We ran r2SCAN meta-GGA on an O atom (bonded to 2 In and 1 Ga; 2.38 Å from the defect) at interstitial H (charge -1; as a hydroxyl; nearest metals In at 2.6 Å, In at 2.7 Å, In at 2.7 Å, In at 2.7 Å and In at 2.7 Å) in amorphous In-Ga-Zn-O (In:Ga:Zn = 4:1:1) (remark: not checked against measurements; a learned potential made the glass; the structure isn't a minimum in HSE06; it may ionize in a larger cell; metals trap two of the electrons, and in HSE06 such forms are almost never as stable as charge +1; without the cell's charged background, about 0.2 eV higher per unit of positive charge; with the core hole its sign may differ) and found that its ΔE_B(O 1s, initial state) with respect to the pristine-film O average is 0.29 eV and its initial-state ΔBE(O 1s) vs. the same atom without the defect is -0.06 eV.

We ran r2SCAN meta-GGA on an O atom (bonded to 4 Zn; 2.85 Å from the defect) at an O vacancy (charge 0; the missing O was bonded to 3 Zn; nearest metals Zn at 1.6 Å, Zn at 1.7 Å, Zn at 2.1 Å, Zn at 3.0 Å and Zn at 3.0 Å) in amorphous In-Ga-Zn-O (In:Ga:Zn = 1:1:4) (remark: not checked against measurements; a learned potential made the glass; with the core hole its sign may differ) and found that its ΔE_B(O 1s, initial state) with respect to the pristine-film O average is -0.09 eV and its initial-state ΔBE(O 1s) vs. the same atom without the defect is 0.18 eV.

We ran r2SCAN meta-GGA on an O atom (bonded to 4 Zn; 2.93 Å from the defect) at an O vacancy with one H 2.3 Å away (charge -1; as H on metal; the missing O was bonded to 1 In and 4 Zn; the metals nearest to the vacant site are Zn at 1.5 Å, Zn at 1.7 Å, Zn at 2.0 Å, Zn at 2.4 Å and In at 2.4 Å) in amorphous In-Zn oxide (In:Zn = 1:5) (remark: not checked against measurements; a learned potential made the glass; it may ionize in a larger cell; metals trap two of the electrons, and in HSE06 such forms are almost never as stable as charge +1; without the cell's charged background, about 0.2 eV higher per unit of positive charge; with the core hole its sign may differ) and found that its ΔE_B(O 1s, initial state) with respect to the pristine-film O average is -0.09 eV and its initial-state ΔBE(O 1s) vs. the same atom without the defect is 0.06 eV.

We ran r2SCAN meta-GGA on an O atom (bonded to 3 In; 3.39 Å from the defect) at an O vacancy (charge +2; the missing O was bonded to 4 In and 1 Zn; nearest metals In at 2.3 Å, In at 2.3 Å, Zn at 2.4 Å, In at 2.4 Å and In at 2.5 Å) in indium zinc oxide (amorphous, 2 In per 1 Zn) (remark: not checked against measurements; a learned potential made the glass; without the cell's charged background, about 0.2 eV higher per unit of positive charge; with the core hole its sign may differ) and found that its ΔE_B(O 1s, initial state) with respect to the pristine-film O average is -0.04 eV and its initial-state ΔBE(O 1s) vs. the same atom without the defect is 0.05 eV.

When an O atom (bonded to 3 Ga; 3.43 Å from the defect) at an O vacancy (charge 0; the missing O was bonded to 3 Ga; nearest metals Ga at 2.1 Å, Ga at 2.1 Å, Ga at 2.3 Å, Ga at 3.0 Å and Ga at 3.2 Å) in amorphous-phase Ga₂O₃ is calculated with r2SCAN meta-GGA (remark: not checked against measurements; a learned potential made the glass; with the core hole its sign may differ), the ΔE_B(O 1s, initial state) with respect to the pristine-film O average is -0.16 eV and the initial-state ΔBE(O 1s) vs. the same atom without the defect is -0.26 eV.

We ran r2SCAN meta-GGA on an O atom (bonded to 2 In, 1 Ga and 1 Zn; 2.59 Å from the defect) at interstitial H (charge -1; as a hydroxyl; nearest metals Ga at 2.6 Å, In at 2.7 Å, In at 2.8 Å, In at 3.0 Å and In at 3.4 Å) in amorphous In-Ga-Zn-O (In:Ga:Zn = 3:2:1) (remark: not checked against measurements; a learned potential made the glass; it may ionize in a larger cell; metals trap two of the electrons, and in HSE06 such forms are almost never as stable as charge +1; without the cell's charged background, about 0.2 eV higher per unit of positive charge; with the core hole its sign may differ) and found that its ΔE_B(O 1s, initial state) with respect to the pristine-film O average is -0.10 eV and its initial-state ΔBE(O 1s) vs. the same atom without the defect is 0.01 eV.

We ran r2SCAN meta-GGA on an O atom (bonded to 1 In, 1 Ga and 1 Zn; 3.48 Å from the defect) at an O vacancy with one H 3.6 Å away (charge -1; as H on metal; the missing O was bonded to 2 In and 1 Zn; the metals nearest to the vacant site are Zn at 1.4 Å, Ga at 1.5 Å, In at 2.4 Å, Zn at 2.9 Å and Zn at 3.5 Å) in amorphous InGaZnO4 (cooled at 3 K/ps) (remark: not checked against measurements; a learned potential made the glass; metals trap two of the electrons, and in HSE06 such forms are almost never as stable as charge +1; without the cell's charged background, about 0.2 eV higher per unit of positive charge; with the core hole its sign may differ) and found that its ΔE_B(O 1s, initial state) with respect to the pristine-film O average is 0.48 eV and its initial-state ΔBE(O 1s) vs. the same atom without the defect is 0.18 eV.

When an O atom (bonded to 3 In and 1 Ga; 2.94 Å from the defect) at interstitial H (charge +1; as a hydroxyl; nearest metals In at 2.6 Å, In at 2.6 Å, In at 2.8 Å, Ga at 2.8 Å and Ga at 3.0 Å) in indium gallium oxide (amorphous, 2 In per 1 Ga) is calculated with r2SCAN meta-GGA (remark: not checked against measurements; a learned potential made the glass; without the cell's charged background, about 0.2 eV higher per unit of positive charge; with the core hole its sign may differ), the ΔE_B(O 1s, initial state) with respect to the pristine-film O average is 0.74 eV and the initial-state ΔBE(O 1s) vs. the same atom without the defect is -0.15 eV.

We ran r2SCAN meta-GGA on an O atom (bonded to 3 In and 1 Ga; 3.91 Å from the defect) at an O vacancy holding two H (charge 0; as two H on metals; the missing O was bonded to 2 In and 2 Ga; nearest metals Ga at 1.8 Å, In at 2.3 Å, Ga at 2.5 Å, In at 2.6 Å and Ga at 3.5 Å) in indium gallium oxide (amorphous, 3 In per 1 Ga) (remark: not checked against measurements; a learned potential made the glass; with the core hole its sign may differ) and found that its ΔE_B(O 1s, initial state) with respect to the pristine-film O average is 0.42 eV and its initial-state ΔBE(O 1s) vs. the same atom without the defect is 0.04 eV.

When an O atom (bonded to 2 Ga and 1 Zn; 3.02 Å from the defect) at interstitial H (charge -1; as H on metal; nearest metals Zn at 1.7 Å, Ga at 1.7 Å, Ga at 2.8 Å, Ga at 3.0 Å and Ga at 3.4 Å) in gallium zinc oxide (amorphous, 2 Ga per 1 Zn) is calculated with r2SCAN meta-GGA (remark: not checked against measurements; a learned potential made the glass; usually not the lowest form at this charge; without the cell's charged background, about 0.2 eV higher per unit of positive charge; with the core hole its sign may differ), the ΔE_B(O 1s, initial state) with respect to the pristine-film O average is -0.37 eV and the initial-state ΔBE(O 1s) vs. the same atom without the defect is -0.19 eV.

We ran r2SCAN meta-GGA on an O atom (bonded to 2 Ga and 1 Zn; 3.31 Å from the defect) at an O vacancy holding two H (charge +2; as one H on metal and a hydroxyl; the missing O was bonded to 3 Ga; nearest metals Ga at 1.5 Å, Zn at 2.9 Å, Ga at 3.0 Å, Ga at 3.0 Å and Ga at 3.0 Å) in amorphous In-Ga-Zn oxide (In:Ga:Zn = 1:4:1) (remark: not checked against measurements; a learned potential made the glass; includes a lasting rearrangement of the glass; without the cell's charged background, about 0.2 eV higher per unit of positive charge; with the core hole its sign may differ) and found that its ΔE_B(O 1s, initial state) with respect to the pristine-film O average is -0.06 eV and its initial-state ΔBE(O 1s) vs. the same atom without the defect is 0.11 eV.

We ran r2SCAN meta-GGA on an O atom (bonded to 2 In and 2 Zn; 3.42 Å from the defect) at an O vacancy holding two H (charge 0; as two H on metals; the missing O was bonded to 2 In and 1 Zn; nearest metals Zn at 1.9 Å, In at 2.2 Å, In at 2.4 Å, Zn at 3.2 Å and In at 3.4 Å) in amorphous In-Zn oxide (In:Zn = 5:1) (remark: not checked against measurements; a learned potential made the glass; the structure isn't a minimum in HSE06; with the core hole its sign may differ) and found that its ΔE_B(O 1s, initial state) with respect to the pristine-film O average is 0.18 eV and its initial-state ΔBE(O 1s) vs. the same atom without the defect is 0.07 eV.